WNb$_{2}$CN$_{2}$ (space group P-6m2); OFR2 (remark: doubtful: it includes the strain energy of another functional's geometry); formation energy: -0.8 eV/atom